Simulation summary

formula & space group & method & compression modulus [GPa] \\
\hline
Ti$_{5}$NiPd$_{2}$Si$_{8}$ (titanium nickel palladium silicide) & #6 & MACE-MPA-0 (machine-learned potential) & 123 \\
RhIrO$_{4}$ (rhodium iridium oxide) & #65 & MACE-MPA-0 (machine-learned potential) & 219 \\
AsP2N5 & Cm & DFT-PBEsol & 110 \\
BaSrCa$_{4}$F$_{12}$ (barium strontium calcium fluoride) & #12 & DFT-PBE & 70 \\
La3YGe2I4 & Pm & PET-OMAD-S+D3(BJ) (machine-learned potential) & 28 \\
NbSiC2 & P63mc & PET-MAD-S 1.6 (machine-learned potential) & 200 \\
Pb$_{4}$SnS$_{5}$ (lead tin sulfide) & #12 & MACE-MPA-0 (machine-learned potential) & 50 \\
intermetallic FeRu & #123 & PET-OMat-S (machine-learned potential) & 118 \\
Al$_{5}$As$_{3}$InP$_{3}$ & #8 & MACE-MPA-0 (machine-learned potential) & 84 \\
Sn2GeSi2 & Imm2 & MACE-MPA-0 (machine-learned potential) & 61 \\
ZnNi3TiSiO8 & R3m & DFT-PBEsol & 203 \\
intermetallic Pt$_{2}$Pd$_{3}$ & #12 & MACE-MPA-0 (machine-learned potential) & 190 \\